Simulation summary

Task: estimate the transition-state theory on rev-vdW-DF2//r²SCAN+rVV10 (no better than guessing on published processes) result for the initial uptake of tetrakis(tert-butoxo)hafnium with no inhibitor on clean Cu(111) compared with amorphous TiO2 with an OH density of 4.1 nm⁻² (precursor pressure of 10 Pa) (remark: this method missed its lab check on sticking probabilities; first steps on ideal surfaces, not a film's selectivity; one patch of a glass that a learned potential made; the limits are for a further step that takes 1 s or no time; this approach missed its lab check on selectivity; uptake on TiO2 may be too high).
Answer: lower bound on the orders of magnitude by which uptake is faster on Cu(111) than on TiO2 at 250 °C -7.8, lower bound on the orders of magnitude by which uptake is faster on Cu(111) than on TiO2 at 350 °C -9.7, upper limit of the common logarithm of the uptake rate on Cu(111) divided by that on TiO2, 250 °C -4.9 and upper limit of the common logarithm of the uptake rate on Cu(111) divided by that on TiO2, 350 °C -5.4